Calculated properties

* TiTaN2 in I41/amd, H trapped at a vacancy of Ti, H next to 1 N, host N displaced off the lattice sites: PBEsol on rescaled r²SCAN geometries (remark: not checked against measurements; the real crystal is probably full of vacancies, unlike this ideal one) vacancy trapping energy of interstitial hydrogen neglecting zero-point energy (positive when trapping is favorable) 1.44 eV, energy released when the vacancy captures an interstitial H atom (positive if exothermic, with r²SCAN zero-point correction) 1.38 eV